We ran DFT-PBEsol on the (110) surface of Rh4NiIn5 in P4/mmm (d_slab = 4.4 Å) and found that its average DOS within approximately ±0.2 eV of the Fermi level is 0.669 states/eV per atom. When a slab model of the (11-20) surface of TiAuAl (thickness ≈ 11 Å) is calculated with DFT-r2SCAN, the average DOS within approximately ±0.2 eV of the Fermi level is 0.951 states/eV per atom. When the (100) surface of CoPd2 in C2/m (d_slab = 9.7 Å) is calculated with DFT-HSE06 (remark: doubtful: the cells may be in different spin or electronic states, so their differences needn't come from the stated change), the average DOS within approximately ±0.2 eV of the Fermi level is 0.293 states/eV per atom, the spin polarisation of the electronic states near the Fermi level is -24.90 % and the largest local magnetic moment (spin contribution) is 2.470 μ_B. We ran DFT (LDA) on the (101) surface of Ca2Ag in I4/mcm (d_slab = 12.2 Å) (remark: doubtful) and found that its average DOS within approximately ±0.2 eV of the Fermi level is 0.725 states/eV per atom. We ran DFT-r2SCAN on Hf3Zn2In in P4/mmm and found that its average DOS within approximately ±0.2 eV of the Fermi level is 0.728 states/eV per atom. When Sn4BiTe5 in I4/m is calculated with DFT-HSE06, the average DOS within approximately ±0.2 eV of the Fermi level is 0.399 states/eV per atom. We ran DFT-PBEsol on the (101) surface of Zr4FeAg in P4/mcc (d_slab = 8.4 Å) and found that its average DOS within approximately ±0.2 eV of the Fermi level is 1.115 states/eV per atom. When the (001) surface of YGe in I4_1/amd (d_slab = 16.0 Å) is calculated with DFT-r2SCAN, the average DOS within approximately ±0.2 eV of the Fermi level is 0.663 states/eV per atom. When TaCo3 in P6_3/mmc is calculated with HSE03, the average DOS within approximately ±0.2 eV of the Fermi level is 0.595 states/eV per atom. When the (111) surface of Cu3Au-type MnPd3 (d_slab = 8.9 Å) is calculated with DFT-HSE06 (remark: doubtful), the average DOS within approximately ±0.2 eV of the Fermi level is 0.477 states/eV per atom and the spin polarisation of the electronic states near the Fermi level is -41.08 %. When the (10-10) surface of Pt3Bi4Te2 in P31m (d_slab = 6.1 Å) is calculated with DFT-HSE06, the average DOS within approximately ±0.2 eV of the Fermi level is 0.414 states/eV per atom. When the (100) surface of Ba2Pt2In in C2/c (d_slab = 10.1 Å) is calculated with r2SCAN+D3(BJ)-ATM, the average DOS within approximately ±0.2 eV of the Fermi level is 0.532 states/eV per atom. When an ultrathin sheet of NbMo2S2Se4 in Cm (N = 2 layers) is calculated with OFR2, the average DOS within approximately ±0.2 eV of the Fermi level is 0.446 states/eV per atom. When CePd2Si2 in I4/mmm is calculated with HISS, the average DOS within approximately ±0.2 eV of the Fermi level is 0.362 states/eV per atom, the spin polarisation of the electronic states near the Fermi level is -1.89 % and the largest local magnetic moment (spin contribution) is 0.982 μ_B. Experiment gives it an ordered moment of 0.7 μB (for Ce). We ran WC on the (100) surface of NbNiSi2 in P4/nmm (8.9 Å film) and found that its average DOS within approximately ±0.2 eV of the Fermi level is 0.846 states/eV per atom and its largest local magnetic moment (spin contribution) is 0.000 μ_B. We ran DFT-PBEsol on the (001) surface of TiPd8 in I4/mmm (d_slab = 5.8 Å) and found that its average DOS within approximately ±0.2 eV of the Fermi level is 1.013 states/eV per atom. When a slab model of the (010) surface of Sc3Sb2Te (~12 Å thick ({110} of the parent cubic lattice)) is calculated with rVV10, the average DOS within approximately ±0.2 eV of the Fermi level is 0.698 states/eV per atom. When Mg3Sc4Al in P4/mmm is calculated with DFT (LDA), the average DOS within approximately ±0.2 eV of the Fermi level is 1.025 states/eV per atom. When an ultrathin sheet of ScCl (scandium monochloride) in R-3m (N = 3 layers) is calculated with HSE06+D3(BJ), the average DOS within approximately ±0.2 eV of the Fermi level is 1.055 states/eV per atom. We ran DFT-r2SCAN on the (110) surface of AgInSn2 in P4/mmm (11.7 Å film) and found that its average DOS within approximately ±0.2 eV of the Fermi level is 0.431 states/eV per atom. When the (110) surface of HfTa3WC5 in I4mm (6.7 Å film) is calculated with HSE12s, the average DOS within approximately ±0.2 eV of the Fermi level is 0.285 states/eV per atom. We ran DFT-PBEsol on the (100) surface of IrO2 in P42/mnm (6.7 Å film) and found that its average DOS within approximately ±0.2 eV of the Fermi level is 0.788 states/eV per atom. We ran DFT-HSE06 on the (110) surface of TiNb2Mo in F-43m (9.1 Å film) and found that its average DOS within approximately ±0.2 eV of the Fermi level is 0.874 states/eV per atom. We ran DFT-PBEsol on the (101) surface of Ca4SnP in P4/mmm (8.2 Å film) and found that its average DOS within approximately ±0.2 eV of the Fermi level is 0.454 states/eV per atom.